Calculated properties

| Formula | Space group | Case | Functional | Result |
|---|---|---|---|---|
| Sb2GaPAs2 | Imm2 | on the lattice of In2GaPAs2 | GGA-PBEsol | density of states within about 0.2 eV of the Fermi level 0.463 states/eV per atom |
| magnesium silicon nitride (MgSiN₂) | P-6m2 | - | PBE+D3(BJ) | density of states within about 0.2 eV of the Fermi level 0.614 states/eV per atom; mean Fermi velocity 2.077 10⁵ m/s |